Computed values

Within DFT-r2SCAN, Sn2SeTe [P4/mmm] (on the lattice of Ge2SeTe) is found to have an average nearest-neighbor distance of 2.903 Å and an average of the 6 shortest interatomic distances from the Sn site of 2.903 Å.
Within DFT-PBEsol, a freestanding sheet of CoBr2 is found to have an average nearest-neighbor distance of 2.533 Å, an out-of-plane distance between the outermost atoms of 2.859 Å, an a-axis lattice constant of 3.622 Å and an average of the 3 shortest interatomic distances from the Br site of 2.533 Å.
Within DFT-PBEsol, orthorhombic MnFeNi2 [Pmmm, No. 47] (+3.6% shear strain between [010] and [001]) (remark: not the ground state) is found to have an average nearest-neighbor distance of 2.442 Å, a min. Fe–1NN distance of 2.442 Å and a maximum first-shell Fe–neighbour separation r_max of 2.510 Å.
A freestanding sheet of Zr2Pt2S4Te3Se was studied in DFT-PBEsol, where its average nearest-neighbor distance equals 2.508 Å, its out-of-plane distance between the outermost atoms equals 3.840 Å, its a-axis lattice constant equals 7.228 Å, its b-axis length equals 12.18 Å and its average of the 6 shortest interatomic distances from the Zr site equals 2.727 Å.
Within DFT-PBEsol, rhombohedral Mg2TiGeO6 [R3, No. 146] (+1.6% uniaxial strain along [0001], other dimensions held) is found to have an average nearest-neighbor distance of 1.909 Å, a min. Ge–1NN distance of 1.858 Å and a maximum first-shell Ge–neighbour separation r_max of 2.001 Å.
Na3BS3 [C2/c] (+1.5% shear strain between [001] and [010]) was studied in DFT-PBEsol, where its average nearest-neighbor distance equals 2.243 Å, its min. S–1NN distance equals 1.831 Å and its maximum first-shell S–neighbour separation r_max equals 1.854 Å.
Within PBE+D3(BJ), Sb2AsPF [C2/m] (+2% biaxial strain in the (001) plane, other dimensions held) is found to have an average nearest-neighbor distance of 2.373 Å, a min. As–1NN distance of 2.482 Å and a maximum first-shell As–neighbour separation r_max of 2.734 Å.
rhombohedral Sc3InN4 [R-3m, No. 166] (+2.4% uniaxial strain along [0001], other dimensions held) was studied in DFT-PBEsol, where its average nearest-neighbor distance equals 2.264 Å, its min. Sc–1NN distance equals 2.244 Å and its maximum first-shell Sc–neighbour separation r_max equals 2.273 Å.
orthorhombic Mg3ZnO4 [Pmmm, No. 47] (-3% uniaxial strain along [100], other dimensions held) was studied in DFT-PBEsol, where its average nearest-neighbor distance equals 2.076 Å, its min. Zn–1NN distance equals 2.108 Å and its maximum first-shell Zn–neighbour separation r_max equals 2.112 Å.
Within DFT-PBE, rhombohedral Ga2S3 [R-3c, No. 167] (on the lattice of Al2S3) is found to have an average nearest-neighbor distance of 2.360 Å and an average of the 6 shortest interatomic distances from the Ga site of 2.437 Å.
Within DFT-PBEsol, orthorhombic SnPbSi2Ge4 [Fmm2, No. 42] (-4.5% biaxial strain in the (001) plane, other dimensions held) is found to have an average nearest-neighbor distance of 2.425 Å, a min. Pb–1NN distance of 2.559 Å and a maximum first-shell Pb–neighbour separation r_max of 2.597 Å.
Within DFT-PBEsol, a freestanding sheet of BiScSeTe2 (+4.8% uniaxial strain along a shortest lattice vector, other dimensions held) is found to have an average nearest-neighbor distance of 2.879 Å, an out-of-plane distance between the outermost atoms of 6.861 Å, a min. Te–1NN distance of 2.889 Å and a maximum first-shell Te–neighbour separation r_max of 2.984 Å.
Within DFT-PBEsol, brookite TiO2 [Pbca, No. 61] (+2.4% biaxial strain in the (001) plane, other dimensions held) is found to have an average nearest-neighbor distance of 1.906 Å, a min. O–1NN distance of 1.884 Å and a maximum first-shell O–neighbour separation r_max of 2.086 Å.
Within DFT-PBEsol, trigonal Al2B2N3As [P3m1, No. 156] (on the lattice of Al2B2N3P) is found to have an average nearest-neighbor distance of 1.695 Å and an average of the 3 shortest interatomic distances from the As site of 1.959 Å.
rhombohedral Al2CTe [R3m, No. 160] (+3% shear strain between [1-100] and [0001]) was studied in DFT-PBEsol, where its average nearest-neighbor distance equals 2.141 Å, its min. Al–1NN distance equals 1.934 Å and its maximum first-shell Al–neighbour separation r_max equals 2.112 Å.
Sc3In2Al3N8 [C2/m] (+3.38% shear strain between [100] and [010]) was studied in DFT-PBEsol, where its average nearest-neighbor distance equals 2.106 Å, its min. N–1NN distance equals 2.021 Å and its maximum first-shell N–neighbour separation r_max equals 2.367 Å.